Calculated properties

formula; space group; theory; result
GaRh₄Mg₂Si; No. 123; r2SCAN; "Rh 4d projected DOS at the Fermi level (states/eV per Rh atom) 0.26; Ga 4s projected DOS at the Fermi level (states/eV per Ga atom) 0.028; Ga 4p projected DOS at the Fermi level (states/eV per Ga atom) 0.11; Si 3p projected DOS at the Fermi level (states/eV per Si atom) 0.12"
RuCoCrSi; No. 216; r2SCAN; "Cr 3d projected DOS at the Fermi level (states/eV per Cr atom) 0.89; Co 3d projected DOS at the Fermi level (states/eV per Co atom) 0.22; Ru 4d projected DOS at the Fermi level (states/eV per Ru atom) 0.62; Si 3p projected DOS at the Fermi level (states/eV per Si atom) 0.17"